r2SCAN+U+rVV10 run on Br6CuNaNp in No. 163 finished: formation enthalpy = -1.40 eV atom⁻¹
r2SCAN meta-GGA run on Cs8HfMo6O24 in C2/m finished: formation enthalpy = -2.39 eV atom⁻¹
r2SCAN meta-GGA run on CuNaSe in No. 129 finished: formation enthalpy = -0.72 eV atom⁻¹
r2SCAN meta-GGA run on Al5Ir4Pd in No. 123 finished: formation enthalpy = -1.01 eV atom⁻¹
r2SCAN meta-GGA run on Pt2ScSrTi in No. 119 finished: formation enthalpy = -0.93 eV atom⁻¹
r2SCAN meta-GGA run on O6Pb2TeTl2 in No. 12 finished: formation enthalpy = -1.05 eV atom⁻¹
r2SCAN meta-GGA run on Mg8NiPt2 in No. 71 finished: formation enthalpy = -0.42 eV atom⁻¹
r2SCAN meta-GGA run on NiSb5Ti10 in No. 97 finished: formation enthalpy = -0.57 eV atom⁻¹
r2SCAN meta-GGA run on TiV4Ir5 in Pmma finished: formation enthalpy = -0.63 eV atom⁻¹
r2SCAN+rVV10 run on ClIPu in No. 12 finished: formation enthalpy = -1.79 eV atom⁻¹
r2SCAN meta-GGA run on Ga2Mg12Pd5 in No. 12 finished: formation enthalpy = -0.42 eV atom⁻¹
r2SCAN+rVV10 run on C3H10BF4N in P21/m finished: formation enthalpy = -1.03 eV atom⁻¹